formula; space group; theory; remark; formation energy [eV/atom]
As₅Ga₃In₃P; Cm, #8; r²SCAN; -; -0.4
Mg4Au5Al; P4/mmm; r²SCAN; -; -0.6
GeSbTe₃; R3m, #160; rVV10; -; -0.1
ordered Ti₅Ta₀.₅Nb₀.₅; C2/m, #12; HSE06; -; 0.1
Al₂AuZr₂; C2/m, #12; mBEEF; doubtful: it includes the strain energy of another functional's geometry; -0.7
InNTi₂; R3m, #160; HSE06; doubtful: it includes the strain energy of another functional's geometry; -1.1
AlCGaTi₆; F4̄3m, #216; SevenNet-l3i5 (machine-learned potential); -; -0.5
GaMnV; I4mm, #107; r²SCAN; -; -0.1